DFT results

Within r2SCAN meta-GGA, a neutral Pt vacancy in LaPtIn (P-62m) (site 1a at 0 0 0, Pt-rich) is found to have an energy of formation with atoms fixed at their unrelaxed positions of 2.56 eV and a total moment difference (final − initial) of 0.0 μB.

Within r2SCAN+rVV10 with HSE06 band edges, Ni on Mg's site in Mg3CdTe4 (P-43m) is found to have an emission FWHM at 300 K for hole capture in charge state -1 of 0.25 eV.